- 2H-AlN, (Sc_Al + C_N) complex, charge state +3: r²SCAN Bader effective charge of an individual Al atom at a distance of 2.3 Å from the defect center 2.37 e, Bader effective charge of an individual N atom at a distance of 2.4 Å from the defect center -1.85 e, Bader effective charge of an individual Al atom at a distance of 2.5 Å from the defect center 2.38 e, Bader effective charge of an individual Al atom at a distance of 2.7 Å from the defect center 2.33 e, Bader effective charge of an individual N atom at a distance of 2.7 Å from the defect center -2.20 e, partial charge q from Bader analysis of one N atom 2.9 Å away from the defect center, the lower in signed value of 2 types there -2.39 e